Task: estimate the DFT-PBEsol result for the (10-11) surface of BaCa2Mg2Sn2 [R-3m] (13.0 Å film).
Answer: mean nearest-neighbour distance 3.114 angstrom, extent of the slab's atomic coordinates along the surface normal 12.25 angstrom and shortest nearest-neighbor distance 2.894 angstrom

Q: What does DFT-PBEsol give for the (101) facet of MgY5Sc4 [P4/mmm, tetragonal] (10.2 Å thick film)?
A: The mean nearest-neighbour distance is 3.195 angstrom, the extent of the slab's atomic coordinates along the surface normal is 9.263 angstrom and the shortest nearest-neighbor distance is 2.980 angstrom.

Task: estimate the DFT-PBEsol result for the (010) facet of SiGeO4 [Cmmm, orthorhombic] (6.1 Å thick film).
Answer: mean nearest-neighbour distance 1.778 angstrom, extent of the slab's atomic coordinates along the surface normal 5.599 angstrom and shortest nearest-neighbor distance 1.689 angstrom

Task: estimate the DFT-r2SCAN result for the (11-20) facet of Rh4Co [R-3m, rhombohedral] (5.3 Å thick film).
Answer: mean nearest-neighbour distance 2.503 angstrom, extent of the slab's atomic coordinates along the surface normal 3.889 angstrom and shortest nearest-neighbor distance 2.359 angstrom

Task: estimate the DFT-r2SCAN result for the (010) surface of Ti2Nb2CN3 [C2/m] (7.6 Å film).
Answer: mean nearest-neighbour distance 2.047 angstrom, extent of the slab's atomic coordinates along the surface normal 6.212 angstrom and shortest nearest-neighbor distance 1.948 angstrom

Q: What does DFT-PBEsol give for the (100) surface of Mg2HgZnSe4 [I-42m] (5.9 Å film)?
A: The mean nearest-neighbour distance is 2.440 angstrom, the extent of the slab's atomic coordinates along the surface normal is 6.116 angstrom and the shortest nearest-neighbor distance is 2.311 angstrom.

Task: estimate the DFT-PBEsol result for a (101)-cut slab of Zr4GaSi (roughly 8 angstroms thick, using the ordered phase's crystallographic axes, outermost gallium atoms replaced by cadmium).
Answer: mean nearest-neighbour distance 2.743 angstrom, geometric thickness (center to center of the outermost atoms) 7.118 angstrom and nearest-neighbour separation between a substitutional atom and the host film 2.962 angstrom

Q: What does DFT-r2SCAN give for the (11-20) surface of Sc2AsS [R-3m] (5.6 Å film)?
A: The mean nearest-neighbour distance is 2.590 angstrom, the extent of the slab's atomic coordinates along the surface normal is 4.166 angstrom and the shortest nearest-neighbor distance is 2.492 angstrom.

Q: What does DFT-PBEsol give for the (11-20) facet of Ru3Pt2Ni [P3m1, trigonal] (5.4 Å thick film)?
A: The mean nearest-neighbour distance is 2.493 angstrom, the extent of the slab's atomic coordinates along the surface normal is 4.029 angstrom and the shortest nearest-neighbor distance is 2.428 angstrom.

Task: estimate the DFT-r2SCAN result for the (111) facet of Sc6Si2C [Fm-3m, cubic] (20.0 Å thick film).
Answer: mean nearest-neighbour distance 2.375 angstrom, extent of the slab's atomic coordinates along the surface normal 17.86 angstrom and shortest nearest-neighbor distance 2.172 angstrom

Q: What does DFT-r2SCAN give for the (110) facet of SrLa2 [I4/mmm, tetragonal] (10.6 Å thick film)?
A: The mean nearest-neighbour distance is 3.652 angstrom, the extent of the slab's atomic coordinates along the surface normal is 8.868 angstrom and the shortest nearest-neighbor distance is 3.494 angstrom.

Task: estimate the DFT-r2SCAN result for the (110) facet of SrMg4 [I4/m, tetragonal] (10.2 Å thick film).
Answer: mean nearest-neighbour distance 3.126 angstrom, extent of the slab's atomic coordinates along the surface normal 8.591 angstrom and shortest nearest-neighbor distance 2.908 angstrom